Simulation summary

* CsZnP [No. 194]: PET-OMat-S (machine-learned potential) elastic constant C44 11.80 GPa, Poisson's ratio (Hill average) 0.226, longitudinal speed of sound in a polycrystal 3.716 km/s, transverse speed of sound in a polycrystal 2.211 km/s, elastic Debye temperature 236.7 K